Ir₅Pd₂ (R3̄m) | r²SCAN | magnetic moment per atom: 0.00 Bohr magnetons per atom